DFT results

## ordered Hf0.5Ti0.5S2 in No. 156
r2SCAN+D3(BJ) results
ΔHf: -1.71 eV per atom

## Cd3F2Br4 in No. 139
DFT-PBEsol results
ΔHf: -1.24 eV per atom